Computed values

Compound	Space group	Case	Method	Result
MnAu₅ intermetallic	P6̄2m, hexagonal	under +6.75% shear between [0001] and [11̄00]	MS-PBEl	calculated E_gap 0.00 eV
Mg₃CdO₄ (magnesium cadmium oxide)	Pmmm, orthorhombic	[100] axis strained uniaxially by +0.75%	PBEsol+D3	strain energy 0.431 meV atom⁻¹; longitudinal stress in uniaxial tension (+) or compression (−) 1.745 GPa